The band of the Ru-C stretch of CH bonded to two C and Ru (mixed with the motion of the slab's own bonds; Ru-Si stretch of Si bonded to Ru and four Si; the lower in wavenumber of 2 such; one mode per cell) at the reacting site after the step Si-H* + RuCp2 → Si-Ru(C5H5)* + CpH on Si(100)-(2×1) with the dangling bond of each dimer atom saturated by H (computational cell 1.2 nm² in area) was studied in PBEsol (remark: the product may have lower forms), where its ⟨d⟩ of the stretching bonds equals 2.208 Å.
Within PBEsol, the band of the O-H stretch of OH bonded to Hf and Si (one mode per cell) at the reacting site before the step Hf-O-H* + SiCl4 → Hf-O-SiCl3* + HCl (earlier: HfCl4 binds at O-H and loses Cl as HCl, then H2O replaces the grafted group's Cl with OH, releasing HCl (three times)) on α-cristobalite SiO2(101) with a single-silanol density of 4.9 nm⁻² (computational cell 1.6 nm² in area) is found to have a ⟨d⟩ of the stretching bonds of 0.982 Å.